Calculated properties

Q: What does harmonic transition-state theory on r²SCAN+rVV10//rev-vdW-DF2 give for the reaction Ir(MeCp)(cod)* → Ir(cod)* + (MeCp)* on Ir(111) precovered with 1.2 (MeCp) per nm² (1.61 nm² cell, cod: 1,5-cyclooctadiene) (remark: the same calculation in rev-vdW-DF2 missed its lab check on clean surfaces' barriers; the path may rise further; any barrier to entering the layer is left out; only an estimate, as no saddle converged; may be too fast, as any rise to the separated fragments isn't counted)?
A: The log10(s_r) at 300 °C, with s_r the reactive sticking coefficient without blocking by the layer is -3.2.